First-principles data

[r²SCAN+rVV10] amorphous Al₂O₃ surface with an OH density of 7.2 nm⁻², reaction C4H12NOSi* + H2O → C4H13NOSi + OH* at a full inhibitor layer of bis(dimethylamino)dimethylsilane (bound by SiMe2(NMe2)2 + H* → SiC4H12N* + C2H7N; 1.8 per nm²), 1.11 nm² surface unit cell (remark: one patch of a glass that a learned potential made; the slab has a lower form): d_TS(H–O) of the bond formed in the reaction = 1.11 Å, d_TS(O–Al) of the bond formed in the reaction = 1.94 Å, d_TS(O–H) of the bond cleaved in the reaction = 1.35 Å, d_TS(O–Al) of the bond cleaved in the reaction = 2.03 Å, TS imaginary frequency (lower bound) = 340 1/cm, ΔZPE‡ relative to the separated reactants = 0.04 eV
[r²SCAN+rVV10] α-cristobalite SiO₂(101) terminated by 4.9 non-geminal single silanol groups per nm², reaction O-H* + SiPh(OMe)3 → O-SiPh(OMe)2* + MeOH (first ligand exchange), surface cell area 1.63 nm²: TS bond distance H-O, shorter of the two bonds formed in the reaction = 1.22 Å, TS bond distance H-O, longer of the two bonds formed in the reaction = 1.27 Å, transition-state interatomic distance of the Si–O bond made in the reaction = 1.70 Å, R(O-H) in the transition-state geometry, shorter of the two bonds broken = 1.14 Å, TS bond length of the longer of the two O–H bonds that are cleaved = 1.18 Å, TS bond length of the Si–O bond that is cleaved = 1.83 Å
[r²SCAN+rVV10] amorphous HfO2 with 6.7 OH per nm², reaction O-H* + MoOF4 → O-MoF4(OH)*, 1.19 nm² cell (remark: one patch of a glass that a learned potential made; other bonds change too; the saddle may be that of another motion): d_TS(H–O) of the bond formed in the reaction = 0.96 Å, d_TS(Mo–O) of the bond formed in the reaction = 1.76 Å, d_TS(O–H) of the bond cleaved in the reaction = 3.05 Å, TS imaginary frequency (lower bound) = 209 1/cm